Calculated properties

LiMgCl2Br (P21/m), (100) face, 12.5 Å film
functional: SG4
conduction band minimum below the vacuum level: 2.3 eV

Mn2FePdNi8 (Amm2), neutral Ni monovacancy (site 3 of 5), 24-atom cell
functional: DFT-r2SCAN
density of electronic states g(E) within roughly 0.4 eV on either side of the Fermi level: 0.615 states/eV per atom
spin polarization near the Fermi level: -46.67 %
total spin magnetic moment of the cell: 31.73 μ_B
highest spin moment of any atom: 3.818 μ_B

WPd3Cu2 (P4/mmm), (110) face, 3.9 Å film
functional: DFT-HSE06
density of electronic states g(E) within roughly 0.2 eV on either side of the Fermi level: 0.467 states/eV per atom

KV3Sb5 (P6/mmm), In-on-Sb substitution (3-fold site), 1 in 15
functional: r2SCAN+SOC
energy of substitution: 0.4 eV

Cs2PdS2 (Cmc21), (100) face, 3.7 Å film
functional: DFT-r2SCAN
E_vac − E_VBM: 3.4 eV

ordered Al0.125In0.375Ga0.5P0.75Sb0.25 (Pm)
functional: PET-OMat-S (machine-learned potential)
longitudinal wave velocity of the polycrystalline aggregate: 4.794 km s⁻¹
S-wave velocity of the polycrystalline material: 2.703 km s⁻¹
Debye temperature derived from elastic moduli: 305.8 K

Ca2MgCu4 (I4/mcm)
functional: DFT-HSE06
remark: doubtful: it includes the strain energy of another functional's geometry
E_form: 0.0 eV/atom

Fe3Si (Fm-3m), Pb substituting for Fe (next to 4 Fe and 4 Si), 1 in 24
functional: HSEsol
density of electronic states g(E) within roughly 0.4 eV on either side of the Fermi level: 0.272 states/eV per atom
spin polarization near the Fermi level: -20.17 %
total spin magnetic moment of the cell: 57.65 μ_B
highest spin moment of any atom: 2.926 μ_B

NbIr2 (I41/amd), (001) surface, 6.0 Å film
functional: v2-sregTM
density of electronic states g(E) within roughly 0.2 eV on either side of the Fermi level: 1.075 states/eV per atom

PtAl4Ge (P4/mmm), (101) face, 13.8 Å film
functional: DFT-HSE06
theoretical energy gap: 0.0 eV

FeCoPt (P-6m2), (11-20) face, 8.2 Å film
functional: DFT-r2SCAN
work function: 4.9 eV

ordered Hf0.5Ti0.5C, (100) surface slab, about 10 Å thick ({110} on the underlying cubic axes), with Cr for the outermost Ti
functional: DFT-PBEsol
theoretical energy gap: 0.0 eV

ordered Sr1.5Ca1.5Ga2P4 (C2)
functional: SCAN+rVV10
remark: doubtful: it includes the strain energy of another functional's geometry
E_form: -1.0 eV/atom

Y3PdZn3Ge2 (P-62m)
functional: r2SCAN+D3(BJ)
density of electronic states g(E) within roughly 0.2 eV on either side of the Fermi level: 0.359 states/eV per atom

VFePtPd (I-4m2), (100) face, 3.8 Å film
functional: HSE12s
remark: doubtful
work function: 4.3 eV

Y3CuAl3Si2 (P-62m), (10-10) face, 5.9 Å film
functional: HISS
remark: doubtful: it includes the strain energy of another functional's geometry
surface energy: 1.3 J/m2

MnRhTe (F-43m), (110) face, 6.4 Å film
functional: DFT-r2SCAN
density of electronic states g(E) within roughly 0.2 eV on either side of the Fermi level: 0.417 states/eV per atom
spin polarization near the Fermi level: 73.92 %
highest spin moment of any atom: 4.083 μ_B

Mg2NiBr6 (C2/m), atomically thin sheet, 2 layers
functional: r2SCAN+rVV10
conduction band minimum below the vacuum level: 5.0 eV

β-Ga2Se3 (Cc), Cd-on-Ga substitution (site 2 of 2), 1 in 20
functional: DFT-PBEsol
remark: doubtful: the moment doesn't fit the electron count, so bands are partly filled on this k-mesh
total spin magnetic moment of the cell: 0.747 μ_B
highest spin moment of any atom: 0.161 μ_B

ordered GaTe0.5S0.5 (C2/m), atomically thin sheet, 1 layer
functional: DFT (LDA)
conduction band minimum below the vacuum level: 4.4 eV

Ca2Rh2Sb (C2/c)
functional: DFT-r2SCAN
mean atomic volume: 22 Å³ per atom

BaMgAu2Al2 (P-3m1), La substituting for Ba, 1 in 9
functional: MS-B86bl
density of electronic states g(E) within roughly 0.4 eV on either side of the Fermi level: 0.431 states/eV per atom

MnGa (R-3m), Pb-on-Ga substitution (site 2 of 3), 1 in 13
functional: DFT-r2SCAN
energy of substitution: 1.3 eV

La2Ir2Ni (C2/m), Ag substituting for Ir, 1 in 12
functional: PET-OMat-S (machine-learned potential)
energy of substitution: 0.9 eV

MgZn2S2Te (Imm2), (100) face, 10.0 Å film
functional: HISS
theoretical energy gap: 2.9 eV

PdAuAgIn (I-4m2), (100) face, 8.3 Å film
functional: DFT-HSE06
remark: doubtful: it includes the strain energy of another functional's geometry
surface energy: 0.9 J/m2

HfGaAl (P4/nmm), (001) face, 7.0 Å film
functional: DFT-r2SCAN
work function: 4.1 eV

Mn3Co4Pt (P-4m2), Ir-on-Co substitution (site 2 of 3), 1 in 16
functional: N12
remark: doubtful: the cells may be in different spin or electronic states, so their differences needn't come from the stated change
density of electronic states g(E) within roughly 0.4 eV on either side of the Fermi level: 1.483 states/eV per atom
spin polarization near the Fermi level: 9.95 %
total spin magnetic moment of the cell: 9.299 μ_B
highest spin moment of any atom: 2.712 μ_B

BaAs2O6 (C2/c), Bi-on-As substitution (6-fold site), 1 in 8
functional: DFT-r2SCAN
theoretical largest spacing between adjacent energy levels near the Fermi level: 2.469 eV
theoretical HOMO-LUMO gap: 2.469 eV

V3Si (C2), Zn-on-Si substitution, 1 in 8
functional: DFT-PBEsol
energy of substitution: 2.5 eV

In2AlP3 (Pm), neutral P-on-Al antisite (site 2 of 2), 24-atom cell, from the pure elements
functional: DFT-r2SCAN
E_form: 3.3 eV

TiSiGe (Fdd2)
functional: DFT (LDA)
remark: doubtful: it includes the strain energy of another functional's geometry
E_form: -0.6 eV/atom